First-principles data

formula; symmetry; case; functional; remark; result
wet-etch reaction in which H3PO4 in water breaks the Si-Si bond of silicon modeled as a Si(SiH3)2(OH)-SiH3 cluster; -; explicit solvation by 3 extra waters, 1 molar etchant, direct channel, not via an adduct; ωB97M-V/C-PCM//B3LYP-D4; "this method missed its lab check; the change with temperature is unreliable"; "log10 k (Eyring, per bond, k in s⁻¹, 80 °C, 1 M etchant) -7.8; log10 k (Eyring, per bond, k in s⁻¹, 160 °C, 1 M etchant) -6.1"
reaction Ga(OH)2(H2O)-NHGa(OH)2(H2O) + CH3COOH (aq, Ga-N cleavage, GaN cluster model); -; plus 3 explicit H2O, etchant conc. 1 M, route beginning with attachment of the incoming group to the metal; LC-ωPBE-D3(BJ)/SMD//B3LYP-D4; "this method missed its lab check; includes the metal's uptake of water; the metal may hold too few waters; forms with a further bridge, which can be much lower, were left out"; "free energy of the pre-reaction complex with respect to the isolated reactants at 25 °C -6.7 kJ mol⁻¹; Gibbs free energy difference ΔG at 25 °C of transition state 1 (Ga-O formation accompanied by H transfer) with respect to the sum of the isolated reactants 9.6 kJ mol⁻¹; G(intermediate) − G(separated reactants) at 25 °C (bond intact, new non-aqua ligand on the metal) -8.0 kJ mol⁻¹; G_rel(TS2) at 25 °C (Ga–N bond rupture, isolated reactants = 0) 40.8 kJ mol⁻¹; Gibbs free energy of the product complex relative to the separated reactants at 25 °C -30.1 kJ mol⁻¹"
titanium carbide; #225; (111) CTB centred on an anion layer; r²SCAN; not checked against measurements; planar fault energy 1702 mJ/m²
gas-phase reaction Se(CF3)2 → Se(CF3) + CF3; -; -; a collision-limit estimate on ωB97M-V//PBE0-D3(BJ); not checked against measurements; "log10 of an upper bound on the high-pressure rate constant in s⁻¹ at 200 °C -9.6; log10 of an upper bound on the high-pressure rate constant in s⁻¹ at 300 °C -4.5; log10 of an upper bound on the high-pressure rate constant in s⁻¹ at 400 °C -1.0"
first transition state in the aqueous cleavage of the Ge-O bond of Ge(OH)3-OSi(OH)3 (a cluster model of SiGe's oxide) by acid hydrolysis with H3O⁺; -; "3 further explicit waters, etchant at 1 mol/L, associative path; at this point: Ge-O forms"; ωB97M-V/SMD//B3LYP-D4; -; "Wiberg index of the scissile Ge–O bond to the leaving group 0.71; IAO partial charge of the central Ge 1.78 e; partial charge on the leaving oxygen from intrinsic atomic orbital analysis -0.97 e; Ge-O Wiberg bond order (forming bond) 0.18"
Ru in place of one Mo atom in the top plane of the Mo(111) surface; -; -; rev-vdW-DF2; -; "Ru height above the topmost atoms of the clean surface -0.05 Å; Δr(Ru) relative to the lattice site 0.05 Å; shortest d(Ru–Mo) 2.42 Å; net charge on ruthenium (Bader partitioning) -0.65 e; maximum displacement of the host atoms 0.02 Å"
clean Cu(111) surface; -; "reaction Ru(EtCp)2 → Ru(EtCp)* + EtCp* (Ru(EtCp)2 = bis(ethylcyclopentadienyl)ruthenium) at a full inhibitor layer of 1-octanethiol (bound by OctSH → C8H17S* + ½ H2; 6.1 per nm²), 10 Pa gas pressure, 1.48 nm² cell"; transition-state theory on rev-vdW-DF2//r²SCAN+rVV10; "not checked against measurements; from a constrained structure, not a true saddle; the final products' energy is unknown; the inhibitors move aside, over an unknown barrier; with estimated vibrations"; "common logarithm of the net per-site reaction rate in s⁻¹ at 150 °C, competition from other reactions ignored -148.4; common logarithm of the net per-site reaction rate in s⁻¹ at 250 °C, competition from other reactions ignored -120.2; common logarithm of the net per-site reaction rate in s⁻¹ at 350 °C, competition from other reactions ignored -101.0"
freestanding (101)-oriented HfO2 thin film 8 cation layers thick, cut from the ferroelectric orthorhombic Pca2_1 phase; -; polar axis ∥ c, HCl coverage of 3 per 36 Å² cell on each face, face signs from as-cut P; r²SCAN+rVV10; "not checked against measurements; the film left that phase as it relaxed, and what it became depends on the search"; "interlayer spacing between cation layers 1 and 2 (numbered from the positively polarized surface) 1.925 Å; interlayer spacing between cation layers 2 and 3 (numbered from the positively polarized surface) 1.946 Å; interlayer spacing between cation layers 3 and 4 (numbered from the positively polarized surface) 1.921 Å; interlayer spacing between cation layers 4 and 5 (numbered from the positively polarized surface) 1.952 Å; interlayer spacing between cation layers 5 and 6 (numbered from the positively polarized surface) 1.915 Å; interlayer spacing between cation layers 6 and 7 (numbered from the positively polarized surface) 1.949 Å"
the gas-phase ion-pair formation e⁻ + GeH2Me2 → GeH2Me⁺ + CH3⁻ + e⁻; -; -; PBE0-D3(BJ)//ωB97X-D3(BJ); not checked against measurements; thermodynamic energy threshold E_thr at 0 K 10.67 eV
symmetric Σ7 (321)[-111] tilt grain boundary in NiAl (CsCl structure) decorated with S on Ni sites; -; GB solute coverage = 1.09 atoms nm⁻²; r²SCAN; not checked against measurements; segregation energy at the most favourable site relative to the corresponding bulk NiAl site, negative if bound -1.66 eV
amorphous In-Zn mixed oxide with a molar In-to-Zn ratio of 1:2; -; "O atom (bonded to 1 In and 3 Zn; 3.08 Å from the defect) at interstitial H (charge -1; as a hydroxyl; nearest metals Zn at 2.5 Å, Zn at 2.5 Å, Zn at 2.7 Å, In at 2.9 Å and Zn at 3.1 Å)"; r²SCAN; "not checked against measurements; a learned potential made the glass; it may ionize in a larger cell; metals trap two of the electrons, and in HSE06 such forms are almost never as stable as charge +1; includes a lasting rearrangement of the glass; without the cell's charged background, about 0.2 eV higher per unit of positive charge; with the core hole its sign may differ"; "initial-state contribution to the O 1s binding energy shift from the average over O atoms in the defect-free film -0.12 eV; initial-state ΔBE(O 1s) vs. the same atom without the defect -0.13 eV"
isolated Mn adatom on free-standing graphene containing a Stone-Wales defect; -; -; HSE06+rVV10 on r²SCAN+rVV10 geometries; "not checked against measurements; assumes that the spin changes freely"; energy barrier for passing through the monolayer from the landing site 4.42 eV
a-InGaZnO (In:Ga:Zn = 5:1:6); -; Zn atom (bonded to 4 O at 1.93 to 2.02 Å), quenched structure 1, no defects; LAK on r²SCAN geometries; "such values missed their lab check; a learned potential made the glass; the sign means little, as η is near 1"; zinc-67 quadrupolar coupling C_Q -14.6 MHz
beta-Ga2O3; C2/m; N on O's site next to interstitial H, charge +1, spin 1/2, on the O site with 3 Ga at a mean 1.87 Å, about C1 symmetry, nucleus: Ga with 3 O at 1.80 to 1.94 Å and 1 N at 1.87 Å, 1.87 Å from the atom with the most spin; HSE06; "this charge is never the stable one; the isotropic part lacks core polarization"; "isotropic hf interaction constant a of ⁶⁹Ga -139 MHz; Ga-69 dipolar hyperfine constant A_dip (A∥ = A_iso + 2A_dip) 3.02 MHz"
TiRuGe; #46; r2SCAN-optimized geometry with lattice parameters c < a < b; PBEsol; -; Sharvin conductance per unit area through the (111) plane 0.199 ×10¹⁵ S/m²
Cl-passivated Si0.5Ge0.5(100)-2×1 (1 Cl/dimer atom) at an added O coverage of 3.3 atoms nm⁻²; -; reaction 1/2 O2(g) → O(surface), 1.23 nm² surface cell; rev-vdW-DF2//r²SCAN+rVV10; "r2SCAN+rVV10 missed its lab check on metals; a rebuilt layer, which a real surface needn't reach; one random arrangement of the alloy"; "mean ΔE_rxn from zero up to this coverage -3.63 eV; mean energy change of the reaction on going from 1.6 nm⁻² to this coverage -3.74 eV"